orthorhombic magnesium zirconium nitride MgZrN₂ (Pnma, no. 62) (temp. 600 K) was studied in r2SCAN meta-GGA, where its intragrain lattice thermal conductivity along a for a grain size of 100 nm equals 4.9 W/(m·K), its b-axis lattice thermal conductivity of a single 100 nm grain equals 9.9 W/(m·K) and its lattice thermal conductivity along the c axis within a single 100 nm grain equals 3.9 W/(m·K).